| formula | system | functional | remark | result |
|---|---|---|---|---|
| the gas-phase dissociative ionization e⁻ + SiCl(NCO) → Si(NCO) + Cl⁺ + 2 e⁻ | - | ωB97M-V//ωB97X-D3(BJ) | not checked against measurements | 0 K thermochemical threshold energy 17.52 eV |
| clean W(110) surface | reaction C2H5O* → C2H4 + OH* at a full inhibitor layer of ethanol (bound by EtOH → C2H5O* + ½ H2; 6.7 per nm²), 1.48 nm² surface unit cell | transition-state theory on r²SCAN+rVV10 | this method missed its lab check on layers' densities and losses; the loss may only thin the layer; with estimated vibrations | log10 of the net rate per site in s⁻¹ at 150 °C, ignoring competing reactions -6.8; log10 of the net rate per site in s⁻¹ at 250 °C, ignoring competing reactions -2.8; log10 of the net rate per site in s⁻¹ at 350 °C, ignoring competing reactions -0.2; log10 of the net rate per site in s⁻¹ at 450 °C, ignoring competing reactions 1.7 |